When LaFeCuAl5 (space group Imm2) (+4.5% shear strain between [001] and [010]) is calculated with hybrid DFT (HSE06), the calculated band gap E_g is 0.00 eV.

We ran hybrid DFT (HSE06) on AgNi3Fe (space group Cmcm) and found that its calculated band gap E_g is 0.00 eV.

We ran HSE03 on Ga3Ti (space group Pm-3m) (on the lattice of TiAl3) and found that its calculated band gap E_g is 0.00 eV. Experimentally, unstrained Ga3Ti (tetragonal, I4/mmm) has a band gap of 0 eV (a metal, no gap).

When InCs2Cl5 (space group P4/mmm) (+1% uniaxial strain along [100], other dimensions held) is calculated with hybrid DFT (HSE06), the calculated band gap E_g is 4.40 eV.

We ran hybrid DFT (HSE06) on Au2PtAl3 (space group P4/mmm) and found that its calculated band gap E_g is 0.00 eV.

We ran WC on SnPb3S4 (space group Pmma) and found that its calculated band gap E_g is 0.30 eV.

We ran r2SCAN50 on CsPH (space group C2/m) and found that its calculated band gap E_g is 3.57 eV.

We ran DFT (LDA) on AgCuAl (space group Imma) (on the lattice of PtCuAl) and found that its calculated band gap E_g is 0.00 eV.

When C6H10Cl4N4Sn (space group P-1) (at 1 GPa) is calculated with HSE06+D3, the calculated band gap E_g is 2.43 eV.

We ran PBEsol+SOC on Zn4FeSc2Ge2 (space group I4/mmm) (on the lattice of Sc2FeAl4Ge2) and found that its calculated band gap E_g is 0.00 eV.

We ran DFT (LDA) on L12 Pd3Ti (-3% biaxial strain in the (111) plane) and found that its calculated band gap E_g is 0.00 eV.

We ran AM05 on Ni4Fe3Co (space group P4/mmm) (+1.5% shear strain between [100] and [001]) and found that its calculated band gap E_g is 0.00 eV.

We ran optB88-vdW on ReSnS4 (space group P2/m) and found that its calculated band gap E_g is 0.00 eV.

We ran mBEEF on ZnBe4Se5 (space group I-4m2) and found that its calculated band gap E_g is 3.29 eV.

When SnPb3Te4 (space group C2/m) (+1% biaxial strain in the (001) plane, other dimensions held) is calculated with DFT (PBEsol), the calculated band gap E_g is 0.42 eV.

When Ga4NP2As (space group Pmm2) is calculated with hybrid DFT (HSE06) (remark: doubtful), the calculated band gap E_g is 0.32 eV.

We ran hybrid DFT (HSE06) on Al4GaN2Sb3 (space group R3m) and found that its calculated band gap E_g is 0.00 eV.

We ran hybrid DFT (HSE06) on FeLa2LiO6 (space group R-3) (+0.75% uniaxial strain along [0001]) (remark: not the ground state) and found that its calculated band gap E_g is 2.70 eV.

When Sn2Si4C5Ge (space group Pmm2) (at 5 GPa) is calculated with hybrid DFT (HSE06), the calculated band gap E_g is 0.00 eV.

We ran rVV10 on fcc neptunium dihydride (+0.8% biaxial strain in the (001) plane) (remark: not the ground state) and found that its calculated band gap E_g is 0.00 eV.

We ran HSE06+D3 on HfZr2S5Te (space group P1) (+2% biaxial strain in the (001) plane) and found that its calculated band gap E_g is 1.62 eV.

We ran hybrid DFT (HSE06) on Hg2MgSTe2 (space group I-4m2) (+1% biaxial strain in the (110) plane, other dimensions held) and found that its calculated band gap E_g is 0.90 eV.

When AlW5Ti6 (space group Immm) is calculated with DFT (r2SCAN), the calculated band gap E_g is 0.00 eV.

When SrSi4O9 (space group C2) is calculated with BLYP, the calculated band gap E_g is 4.91 eV.

When Pb5SnSeTe5 (space group Pm) is calculated with GW (G₀W₀@r2SCAN), the calculated band gap E_g is 0.67 eV.

When β-gallium sesquiselenide (space group Cc) (+1% uniaxial strain along [001]) is calculated with HSEsol, the calculated band gap E_g is 1.99 eV. As measured, unstrained Ga2Se3 (β, Cc) has a band gap of 2.04 eV (77 K, indirect, electroabsorption).

We ran DD-RSH-CAM on CuAg2PS4 (space group Ama2) and found that its calculated band gap E_g is 2.64 eV.

When HfZr2S3Se3 (space group R3) is calculated with MS1, the calculated band gap E_g is 0.94 eV.

When ScK3H2F4 (space group C2/m) is calculated with hybrid DFT (HSE06), the calculated band gap E_g is 5.38 eV.

We ran r2SCAN0 on ordered AgBr0.5I0.5 (space group P4/mmm) (on the lattice of Na2BrI) and found that its calculated band gap E_g is 2.78 eV.

We ran r2SCAN+D3(BJ) on Zn3Cd2MgTe6 (space group P3m1) and found that its calculated band gap E_g is 1.42 eV.

When C4Te6 (space group P2_1/c) is calculated with r2SCAN0, the calculated band gap E_g is 1.63 eV.